DFT results

r2SCAN run on K2CdO2 (space group Pbcn), (010) surface, 12.3 Å film finished: CBM depth below vacuum = 1.97 eV
r2SCAN run on InSb2S4F, germanium atom occupying an antimony lattice site (5-fold site) in a sheet, 1 out of 8 finished: theoretical HOMO-LUMO energy gap ΔEHL = 0.676 eV
SevenNet-0+D3(BJ) (machine-learned potential) run on PbCd2Se3 (space group #15), neutral fluorine interstitial, 36-atom supercell, referenced to the pure elements finished: E_f = -1.99 eV
r2SCAN run on Ti3In (space group #225), neutral titanium monovacancy (next to 8 Ti), simulation box of 32 atoms finished: mean outward relaxation of the nearest neighbours around the defect = -0.147 angstrom, largest atomic shift in the host crystal = 0.147 angstrom
r²SCAN+rVV10 run on BaNiSn2 (space group #166), (11-20) surface plane, film 4.3 angstroms in thickness finished: work function φ = 3.32 eV
HSE06 run on Sr2CaP2O8 (space group #166), germanium atom occupying a phosphorus lattice site, 1 out of 8 finished: theoretical largest gap near EF = 6.572 eV, theoretical HOMO-LUMO energy gap ΔEHL = 0.510 eV, net spin magnetic moment per cell = 1 μB, largest local magnetic moment (spin contribution) = 0.589 μB
optB86b-vdW run on TiSi2C3 (space group #44), (100) surface plane, film 9.4 angstroms in thickness (remark: doubtful: it includes the strain energy of another functional's geometry) finished: surface energy γ = 2.43 J/m2
r2SCAN run on MgPb3S4 (space group #166), (10-10) surface plane, film 3.5 angstroms in thickness finished: surface energy γ = 0.47 J/m2